DFT results

1. reaction HCOOH* → HCO* + OH* on Ru(10-15) precovered with 2.4 Me-amd per nm², 1.69 nm² cell, Me-amd: N,N'-dimethylacetamidinate: r2SCAN+rVV10//rev-vdW-DF2 (remark: the same calculation in rev-vdW-DF2 missed its lab check on clean surfaces' barriers; the clean surface's cell may differ in width) transition-state energy relative to that on the clean surface, both referenced to the gas phase 0.33 eV
2. the reaction Ir(acac)(CO)2* → Ir(CH3C(O)CC(CH3)O)(CO)2* + H* on Ir(111) precovered with 15.5 Zn per nm², 1.61 nm² cell, acac: acetylacetonate: rev-vdW-DF2 (remark: this method missed its lab check on clean surfaces' barriers; it binds differently on the clean surface) transition-state energy relative to that on the clean surface, both referenced to the gas phase 3.96 eV
3. the reaction MoBr4* → MoBr3* + Br* on Mo(110) precovered with 7.1 CH3 per nm², 1.12 nm² cell: RPBE//rev-vdW-DF2 (remark: the clean surface's value is doubtful) transition-state energy relative to that on the clean surface, both referenced to the gas phase 5.83 eV
4. the reaction AlCl3* → AlCl2* + Cl* on Al-terminated θ-CuAl2(001) precovered with 3.8 (Cp) per nm², 1.83 nm² cell: optB88-vdW//rev-vdW-DF2 (remark: the same calculation in rev-vdW-DF2 missed its lab check on clean surfaces' barriers; the surface itself rearranges; the layer rearranges into a higher form than its reference, and a lower one may exist; the search may have missed a lower arrangement of the layer; only an estimate, as no saddle converged; it binds differently on the clean surface; the clean surface's cell may differ in width) transition-state energy relative to that on the clean surface, both referenced to the gas phase 1.72 eV
5. reaction Ni(CH2CHCH2)(Cp)* → Ni(Cp)* + CH2CHCH2* on Al/Ni-terminated NiAl(110) precovered with 4.3 C2H5 per nm², supercell area of 0.94 nm²: RPBE//rev-vdW-DF2 (remark: the layer rearranges into a higher form than its reference, and a lower one may exist; DFT didn't follow the whole path; the clean surface's value is doubtful; it binds differently on the clean surface) transition-state energy relative to that on the clean surface, both referenced to the gas phase 2.06 eV
6. dissociation of Rh(acac)(CO)2* into Rh(CO)2* and acac* on Rh(111) holding 11.4 Al adatoms per nm², 1.57 nm² cell, acac: acetylacetonate: r2SCAN+rVV10//rev-vdW-DF2 (remark: the same calculation in rev-vdW-DF2 missed its lab check on clean surfaces' barriers; the layer has a lower arrangement that the search missed; the barrier may be far too high, as the path may not begin at the reactant's lowest pose; the surface itself rearranges; the layer rearranges into a higher form than its reference, and a lower one may exist; the search may have missed a lower arrangement of the layer; the slab's lower magnetic state isn't used; it binds differently on the clean surface) transition-state energy relative to that on the clean surface, both referenced to the gas phase -1.17 eV
7. SiH3CH3* → SiH2CH3* + H*, Co/Si-terminated CoSi(100), 3.2 Me-amd nm⁻² precoverage, 1.56 nm² cell, Me-amd: N,N'-dimethylacetamidinate: rev-vdW-DF2 (remark: this method missed its lab check on clean surfaces' barriers; the layer has a lower arrangement that the search missed; the clean surface's cell may differ in width) transition-state energy relative to that on the clean surface, both referenced to the gas phase 1.14 eV
8. the reaction SiCl2* → SiCl* + Cl* on Si-terminated Mo3Si(110) precovered with 8.9 C per nm², 1.35 nm² cell: rev-vdW-DF2 (remark: this method missed its lab check on clean surfaces' barriers; the saddle has no imaginary mode on a rigid slab; the surface itself rearranges; may include a further rebuilding of the surface) transition-state energy relative to that on the clean surface, both referenced to the gas phase 0.48 eV
9. dissociation of adsorbed SiH3Cl into adsorbed SiH2Cl and H on CH2CHCH2-precovered Ni/Si-terminated NiSi(111) (1.7 CH2CHCH2/nm²), supercell area of 1.16 nm²: r2SCAN+rVV10//rev-vdW-DF2 (remark: the same calculation in rev-vdW-DF2 missed its lab check on clean surfaces' barriers; the barrier may be too low, as DFT didn't follow the whole path; it binds differently on the clean surface; the clean surface's value is doubtful) transition-state energy relative to that on the clean surface, both referenced to the gas phase -0.39 eV
10. the reaction SiH3N(CH3)2* → SiH2N(CH3)2* + H* on Si-terminated NbSi2(10-12) precovered with 7.8 CH3 per nm², 1.53 nm² cell: r2SCAN+rVV10//rev-vdW-DF2 (remark: the same calculation in rev-vdW-DF2 missed its lab check on clean surfaces' barriers; the surface itself rearranges; may include a further rebuilding of the surface; getting through the layer probably has a higher barrier; it binds differently on the clean surface) transition-state energy relative to that on the clean surface, both referenced to the gas phase 1.90 eV
11. reaction Ru(chd)(CO)3* → Ru(CO)3* + chd* on Al-terminated RuAl(100) precovered with 22.3 Ru per nm², 1.61 nm² cell, chd: 1,3-cyclohexadiene: rev-vdW-DF2 (remark: this method missed its lab check on clean surfaces' barriers; the barrier may be too high, as the path starts above the reactants' lowest state; the program warned about an electronic state; the search may have missed a lower arrangement of the layer; the clean surface's value is doubtful; it binds differently on the clean surface) transition-state energy relative to that on the clean surface, both referenced to the gas phase -4.51 eV
12. reaction Rh(CH2CHCH)* → Rh* + CH2CHCH* on Al/Rh-terminated RhAl(110) precovered with 11.9 Al per nm², supercell area of 1.01 nm²: optB88-vdW//rev-vdW-DF2 (remark: the same calculation in rev-vdW-DF2 missed its lab check on clean surfaces' barriers; the saddle has no imaginary mode on a rigid slab; the surface itself rearranges; it binds differently on the clean surface) transition-state energy relative to that on the clean surface, both referenced to the gas phase -3.00 eV
13. reaction OH* → H* + O* on Ru/Si-terminated CsCl-type RuSi(110) precovered with 10.3 O per nm², supercell area of 0.97 nm²: optB88-vdW//rev-vdW-DF2 (remark: the same calculation in rev-vdW-DF2 missed its lab check on clean surfaces' barriers; the layer has a lower arrangement that the search missed; the surface itself rearranges; counts from the reactant's rearranged layer; may include a further rebuilding of the surface; the barrier may be too low, as DFT didn't follow the whole path) transition-state energy relative to that on the clean surface, both referenced to the gas phase -0.58 eV
14. reaction PtCl2(CO)2* → PtCl2(CO)* + CO* on Si-terminated PtSi(011) (axes b < a < c) precovered with 5.7 I per nm², supercell area of 1.58 nm²: r2SCAN+rVV10//rev-vdW-DF2 (remark: the same calculation in rev-vdW-DF2 missed its lab check on clean surfaces' barriers; the surface itself rearranges; the layer rearranges into a higher form than its reference, and a lower one may exist; getting through the layer probably has a higher barrier; only an estimate, as no saddle converged; it binds differently on the clean surface; the clean surface's value is doubtful) transition-state energy relative to that on the clean surface, both referenced to the gas phase 2.81 eV
15. TaBr5* + H* → TaBr4* + HBr* at the Al-terminated (110) facet of Al3Ta with 17.2 H per nm² already preadsorbed, supercell area of 1.4 nm²: r2SCAN+rVV10//rev-vdW-DF2 (remark: the same calculation in rev-vdW-DF2 missed its lab check on clean surfaces' barriers; the barrier may be too high, as the path starts above the reactants' lowest state; the layer rearranges into a higher form than its reference, and a lower one may exist; close to its periodic image, so may depend on the cell's size; the search may have missed a lower arrangement of the layer; may include a further rebuilding of the surface; the path's real top is probably higher; only an estimate, as no saddle converged; the clean surface's value is doubtful) transition-state energy relative to that on the clean surface, both referenced to the gas phase 3.94 eV
16. reaction TiCpCl3* → TiCl3* + (Cp)* on Al-terminated γ-TiAl(110) precovered with 5.8 C2H5 per nm², supercell area of 1.37 nm²: r2SCAN+rVV10//rev-vdW-DF2 (remark: the same calculation in rev-vdW-DF2 missed its lab check on clean surfaces' barriers; the surface itself rearranges; the energy of spin polarization is rev-vdW-DF2's; the layer rearranges into a higher form than its reference, and a lower one may exist; may include a further rebuilding of the surface; only an estimate, as no saddle converged; the slab's lower magnetic state isn't used; it binds differently on the clean surface; the clean surface's value is doubtful) transition-state energy relative to that on the clean surface, both referenced to the gas phase 3.25 eV
17. reaction NiCp(NO)* → Ni(Cp)* + NO* on Si-terminated NiSi2(111) precovered with 7.8 Cl per nm², supercell area of 1.15 nm²: rev-vdW-DF2 (remark: this method missed its lab check on clean surfaces' barriers; the surface itself rearranges; the layer rearranges into a higher form than its reference, and a lower one may exist; only an estimate, as no saddle converged; it binds differently on the clean surface) transition-state energy relative to that on the clean surface, both referenced to the gas phase 1.80 eV
18. reaction SiH2I2* → SiH2I* + I* on Si-terminated IrSi(011) (axes b < a < c) precovered with 4.4 PF3 per nm², supercell area of 1.57 nm²: optB88-vdW//rev-vdW-DF2 (remark: the same calculation in rev-vdW-DF2 missed its lab check on clean surfaces' barriers; it binds differently on the clean surface; the clean surface's value is doubtful) transition-state energy relative to that on the clean surface, both referenced to the gas phase 1.45 eV